Simulation summary

According to PBEsol, CaAuCuGe2 (space group I-4m2) has a density of electronic states g(E) within roughly 0.4 eV on either side of the Fermi level of 0.317 states/eV per atom. According to HSE06, a V_Fe (q = 0) center (next to 11 Fe and 3 Sn) in Fe5Sn (space group P-3m1) (supercell of 36 atoms) has a density of electronic states g(E) within roughly 0.4 eV on either side of the Fermi level of 0.299 states/eV per atom, a spin polarisation of the electronic states near the Fermi level of -22.99 %, a total spin magnetic moment of the cell of 80.43 μ_B and a largest local spin magnetic moment μ_spin of 3.160 μ_B. At the HSE06 level, the (100) surface of Ti2TaNi2Al5 (space group P4/mbm) (12.9 Å film) (remark: doubtful: it includes the strain energy of another functional's geometry) shows a surface energy of 1.61 J/m2. According to PET-OMat-S (machine-learned potential), Ca5Pb3 (space group P63/mcm) has an atomic volume of 33.8 Å³ per atom. According to r²SCAN, a N_S center in Pb2SnSTe2 (space group P-3m1) (on 1 of 4 sublattice sites) has an a-axis lattice constant of 4.392 Å, a cell length c of 11.03 Å, a ⟨dNN⟩ (dopant site, 6-fold coordination) of 2.822 Å and a change in average atomic volume of -1.488 %. At the PBEsol level, Ti4Fe2As3(010) (space group Amm2) (11.1 Å slab) shows a surface energy of 2.28 J/m2. At the r²SCAN level, K2LiCrF6 (space group Fm-3m) shows a largest local spin magnetic moment μ_spin of 2.836 μ_B. According to MGGAC, Ta5Mo4(101) (space group I4/mmm) (12.1 Å slab) has a vacuum work function of 3.87 eV. According to LDA, the (111) surface of Ni2As (space group Fm-3m) (12.5 Å film) has a vacuum work function of 4.84 eV. At the r²SCAN level, a neutral As vacancy (site 4 of 7) in InGa5AlAs7 (space group R3m) (42-atom cell) (remark: doubtful: the cells may differ in a second way, such as a distortion that only some of them made, so their differences needn't come from the stated change) shows an average displacement of first-nearest-neighbor atoms away from the defect site of -0.185 Å and a largest displacement magnitude among host-lattice atoms of 0.639 Å. At the HSE06 level, the (100) surface of Rb2CuAuCl2Br4 (space group I4/mmm) (11.1 Å film) shows a theoretical minimum direct band gap of 1.142 eV. At the r²SCAN level, Ag2Cu7Al3(010) (space group Imm2) (11.1 Å slab) shows a surface energy of 1.81 J/m2. According to r2SCAN+D3(BJ), an atomically thin sheet of ZrVSnSe6 (space group Cm) (2 layers thick) has an average distance from each atom to its closest neighbor of 2.591 Å, a thickness excluding van der Waals radii of 9.449 Å and an average spacing between adjacent layers of 6.114 Å. At the HISS level, a Zn_Ga center in In6Ga2PtO8 (space group Fm-3m) (on 1 of 4 sublattice sites) shows a theoretical widest band gap in the vicinity of the Fermi level of 1.820 eV, a theoretical gap between the highest occupied and lowest unoccupied levels of 0.000 eV, a total spin magnetic moment of the cell of 1 μ_B and a largest local spin magnetic moment μ_spin of 0.039 μ_B. According to r²SCAN, a Zr_Sr center in SrMgNiGa (space group R3m) (on 1 of 8 sublattice sites) has an a-axis lattice constant of 4.194 Å, a cell length c of 18.01 Å, a ⟨dNN⟩ (dopant site, 11-fold coordination) of 3.173 Å and a change in average atomic volume of -1.763 %. At the LDA level, the (100) surface of Pb5Se2Te3 (space group Immm) (8.9 Å film) (remark: doubtful: the cells may differ in a second way, such as a distortion that only some of them made, so their differences needn't come from the stated change) shows an ionization potential of 4.85 eV.